Calculated properties

SevenNet-0 (machine-learned potential) gives the (001) surface of GdN [Fm-3m] (19.7 Å film) a surface energy of 0.74 J/m2. PBE predicts that the (11-20) surface of B3P2Sb [P3m1] (5.1 Å film) has a surface energy of 1.25 J/m2. SevenNet-0 (machine-learned potential) gives PtPdSi2(100) [Pmn21] (7.1 Å film) a surface energy of 0.86 J/m2. MACE-MPA-0 (machine-learned potential) gives the (110) surface of NiAg [Pm-3m] (8.5 Å film) a surface energy of 0.92 J/m2. r2SCAN+rVV10 gives ZrTiN2(001) [Pmmn] (12.4 Å film) (remark: doubtful: it includes the strain energy of another functional's geometry) a surface energy of 3.18 J/m2. WC gives CaF2-type cobalt disilicide(111) (15.3 Å film) (remark: doubtful: it includes the strain energy of another functional's geometry) a surface energy of 1.68 J/m2. revPBE gives WMo(010) [Cmmm] (8.9 Å film) (remark: doubtful: it includes the strain energy of another functional's geometry) a surface energy of 2.96 J/m2. PBEsol predicts that the (100) surface of Ga2AlAs2Sb [Imm2] (8.4 Å film) (remark: doubtful: it includes the strain energy of another functional's geometry) has a surface energy of 0.65 J/m2.